First-principles data

Al (aluminum) (Fm-3m, cubic), (111) cleavage through a layer of substitutional Te on Al sites, Te coverage 3.63 atoms nm⁻² or 1 per 4 primitive 1×1 cells, no net cell charge, cleavage through a 2.30 Å interlayer gap by DFT-r2SCAN (remark: the guests' form in the crystal is probably only metastable) → rigid separation energy (rigidly separated, far apart) 1.261 J/m²